Formula	Symmetry	Method	450 nm reflectance [%]	550 nm reflectance [%]	633 nm reflectance [%]	650 nm reflectance [%]
Y5In2Ga2	Cmce	DFT-r2SCAN	44	48	54	56
CsK2Ag2Cl7	I4/mmm	r2SCAN+rVV10	2	4	21	29